Calculated properties

Crystal & Space group & Theory & Remark & Bulk over shear modulus & Longitudinal sound speed [km/s] & Transverse sound speed [km/s] & Mean sound speed [km/s] & Debye temperature [K] & Minimum lattice thermal conductivity [W/(m K)] \\
\hline
LaCoIrP₂ (lanthanum cobalt iridium phosphide) & I4̄m2 & r2SCAN & metallic, and in good metals electrons carry most of the heat & 2.80 & 4.49 & 2.21 & 2.48 & 287 & 0.75 \\